Task: estimate the optB86b-vdW result for MgZr<sub>2</sub>N<sub>3</sub>I in P4/mmm, no. 123.
Answer: electronic density of states near the Fermi level (within about 0.2 eV) 0.230 states/eV per atom